Simulation summary

MoIr2Co (Cmcm, No. 63) by MACE-MPA-0 (machine-learned potential) -> lowest optical phonon at the zone centre (negative if imaginary) 88.57 cm⁻¹
GeInGaTe4, 2D form, fixed GeBiGaTe4 cell by LDA -> density of states within about 0.2 eV of the Fermi level 0.310 states/eV per atom
Fe6In2SnPb3 (Imm2), at 9 GPa by HSE06 (remark: not the ground state; doubtful: a reported test of magnetic order or of stability may not show what is said of it) -> net magnetic moment 1.34 μB per atom
LiGaSnSe4 (C2) by HSE06 -> computed band gap 2.47 eV